Calculated properties

PBEsol on HSE06 geometries gives the divacancy (V_Ge–V_Ge) in diamond-cubic germanium (at the measured lattice, charge -2, spin 1, about C2h symmetry, nucleus: Ge with 4 Ge at 2.45 to 2.49 Å, 2.49 Å from the atom with the most spin, mean of 4 alike) (remark: the ground state is unsure; probably depends on the cell's size; the isotropic part lacks core polarization) an isotropic ⁷³Ge hyperfine coupling a of -3.18 MHz and an axial ⁷³Ge hyperfine coupling b (A∥ = a + 2b) of -0.32 MHz.